DFT results

Crystal & Space group & System & lab value & Method & Remark & E_surf [J m-2] \\
\hline
(11-20) SiC surface & R3m, rhombohedral & 6.2 Å thick & SiC (hexagonal, P63mc): mean surface energy = 3 J/m² & Tersoff (force field) & - & 2.32 \\
(110) ordered Hf0.5Zr0.5C surface & P4/mmm, tetragonal & 11.5 Å thick & - & PET-OMAD-S (machine-learned potential) & - & 1.85 \\
(11-20) MoTiC surface & P3m1, trigonal & 4.5 Å thick & - & PBE & - & 2.93 \\
(010) AlCu3 surface & P2_1/m, monoclinic & 6.7 Å thick & - & PBE+D3 & doubtful: it includes the strain energy of another functional's geometry & 2.14 \\
(100) Au2SrAs2 surface & P4/nmm, tetragonal & 6.8 Å thick & - & revPBE+D3(BJ) & doubtful: it includes the strain energy of another functional's geometry & 1.01 \\
(110) SnCoRu2 surface & Fm-3m, cubic & 4.4 Å thick & - & PBE & - & 1.44 \\
(0001) Co9NbTa2 surface & P-3m1, trigonal & 12.6 Å thick & - & PET-OMat-S (machine-learned potential) & - & 2.41 \\
(100) HfSrO3 surface & Pnma, orthorhombic & 5.8 Å thick & - & r2SCAN & - & 1.29 \\
(11-20) ordered Ga0.6Al0.4P surface & R3m, rhombohedral & 5.8 Å thick & - & r2SCAN & doubtful: it includes the strain energy of another functional's geometry & 1.03 \\
(11-20) Al3CuNi surface & P-3m1, trigonal & 4.1 Å thick & - & EAM (force field) & - & 1.14 \\
(10-10) Cu2Ag surface & P-3m1, trigonal & 7.0 Å thick & - & EAM (force field) & - & 1.14 \\
(11-20) Ge2SiC surface & P3m1, trigonal & 3.5 Å thick & - & r2SCAN & - & 0.62 \\